MACE-MPA-0 (machine-learned potential) run on Fe2PtNi3 (space group P4/mmm), (110) surface, 5.4 Å film finished: surface energy γ = 2.2 J m-2